Calculated properties

crystal  case  method  specific surface energy [J/m^2]
α-polonium  (311) face, 6.0 Å thick film  PET-MAD-S 1.6 (machine-learned potential)  0.3